DFT results

Q: What does DFT (r2SCAN) give for AlCoNiPt [R3m] (remark: doubtful: it includes the strain energy of another functional's geometry)?
A: The E$_f$ is -0.18 eV per atom.

Task: estimate the DFT (PBEsol) result for the (110) surface of Cu2SiS3 [Cmc21] (5.4 Å film).
Answer: IP 5.37 eV

Q: What does DFT (r2SCAN) give for Co$_3$Cu$_4$Ni [Pm] (remark: doubtful: it includes the strain energy of another functional's geometry)?
A: The mixing enthalpy with respect to P2/m Co$_3$Ni$_5$ and P2/m Co$_3$Cu$_5$ is 16.10 meV per atom.

Task: estimate the DFT (PBEsol) result for Mo$_{i}^{×}$ in potassium dithiomolybdate [C2/c] (pure-element reservoirs, 28-atom supercell).
Answer: defect formation energy 3.42 eV

Q: What does DFT (r2SCAN) give for Mg$_{Hg}$ in HgS$_2$SeZn$_2$ [P3m1] (site fraction 1/4)?
A: The substitution energy E$_{sub}$ is -2.96 eV.

Task: estimate the DFT (PBEsol) result for the (100) surface of KCaAs [P4/nmm] (5.1 Å film).
Answer: CBM depth below vacuum 1.80 eV

Q: What does BEEF-vdW give for B$_{Si}$ in Ag$_2$SiTe$_4$Zn [I$\bar{4}$2m] (site fraction 1/5) (remark: doubtful: it includes the strain energy of another functional's geometry)?
A: The substitution energy E$_{sub}$ is 1.20 eV.

Q: What does vdW-DF-cx give for Hg$_{In}$ in Ca$_2$InPd [P4/mmm] (site fraction 1/8)?
A: The N(E) within ~0.4 eV of E$_F$ is 0.521 states/eV per atom.

Q: What does hybrid DFT (HSE06) give for a (110)-oriented surface of RuV$_4$W [P4/mmm] (8.4 Å thick layer)?
A: The computed E$_g$ is 0.00 eV.

Q: What does PET-OMat-S (machine-learned potential) give for AgInMgS$_2$Se [Cm]?
A: The G$_{VRH}$ is 15.07 GPa, the modulus of elasticity (Hill average) is 40.96 GPa, the highest phonon frequency at q = 0 for the cell used in the calculation is 340.1 cm-1, the mixing enthalpy with respect to Cm MgAgInSe$_3$ and Cm MgAgInS$_3$ is 11.85 meV per atom, the polycrystalline Poisson's ratio ν (Hill average) is 0.359 and the aggregate compressional wave velocity V$_P$ is 4.042 km s⁻¹.

Task: estimate the BEEF-vdW result for CInYb$_3$ [Pm$\bar{3}$m].
Answer: N(E) within ~0.4 eV of E$_F$ 1.310 states/eV per atom

Task: estimate the MACE-MPA-0 (machine-learned potential) result for BaSr3O3 [R3m].
Answer: atomic volume 29.0 Å³ per atom

Task: estimate the DFT (r2SCAN) result for Nb$_{Al}$ (site 3 of 3) in aluminum tetraoxycarbide [Cmc2$_1$] (12.5% Nb-doped).
Answer: computed largest energy gap near the Fermi level 1.968 eV and computed ε(lowest unoccupied) − ε(highest occupied) 0.970 eV

Q: What does DFT (r2SCAN) give for a (110)-oriented surface of Cu$_2$GeHgS$_2$Te$_2$ [Fmm2] (11.6 Å thick layer)?
A: The IP is 5.29 eV.

Task: estimate the DFT-LDA result for Co$_{Ge}$ (site 1 of 2) in germanium(IV) sulfide [Fdd2] (site fraction 1/12).
Answer: total spin moment m$_s$ of the cell 1.014 μB and maximum site-projected spin moment 0.724 μB

Task: estimate the DFT (PBEsol) result for a (110)-oriented surface of Ga$_2$SeSi [I$\bar{4}$2d] (8.0 Å thick layer).
Answer: CBM depth below vacuum 4.18 eV